Ti4AgZn5 (P4/mmm) | DFT-r2SCAN | elastic stiffness C11: 197 GPa | elastic stiffness C12: 55.9 GPa | elastic stiffness C13: 88.8 GPa | elastic stiffness C33: 163 GPa | elastic stiffness C44: 92.6 GPa | elastic stiffness C66: 38.8 GPa
Cs2RbScF6 (I4/m) | DFT-r2SCAN | electron effective mass m*: 0.48 m_e
Y2MgPtO6 (P21/c) | DFT-r2SCAN | energy separation between the two highest valence bands: 0.00 eV
C12H18S6 (R-3) | r2SCAN+rVV10 | zz component of the S electric-field-gradient tensor in its principal axis system: -23.2 ×10²¹ V/m² | EFG asymmetry (S): 0.67 | magnitude of C_Q(S): 38.9 MHz | S NQR frequency ν_NQR (highest line): 20.8 MHz
Zr2FePt3Si4 (P-4m2) | DFT-r2SCAN | volume: 15.6 Å³/atom
RbLaZnSe3 (Cmcm) | r2SCAN+rVV10 | electron effective mass along a: 0.25 m_e | electron effective mass along c: 0.35 m_e | effective mass of electrons along the crystallographic b axis: 0.67 m_e
Na2MgTe2 (Ibam) | r2SCAN+rVV10 | magnitude of C_Q(Mg): 2.40 MHz | Mg NQR frequency ν_NQR (highest line): 0.705 MHz | zz component of the Te electric-field-gradient tensor in its principal axis system: -9.79 ×10²¹ V/m² | EFG asymmetry (Te): 0.89
Hf6NbAl5 (Cmmm) | DFT-r2SCAN | volume-normalized absorption cross section of a small nanosphere in water (400–700 nm): 13 μm²/μm³ | volume-normalized absorption cross section of a small nanosphere in water (700–1350 nm): 4.2 μm²/μm³
Cs2BaThSe4 (P2/m) | r2SCAN+rVV10 | energy separation between the two highest valence bands: 0.08 eV
CsZnBe3F9 (P-6c2) | r2SCAN shifted to the HSE06 gap | long-wavelength refractive index: 1.38 | high-frequency relative permittivity: 1.91 | real refractive index (589 nm): 1.39 | Δn (long-wavelength limit): 0.002 | birefringence at 589 nm: 0.003 | Abbe number: 120
SrNiIrZn (R3m) | DFT-r2SCAN | Fermi-level density of states: 0.53 per eV per atom
PuNi3-type PrNi3 | DFT-r2SCAN | bulk modulus B: 130 GPa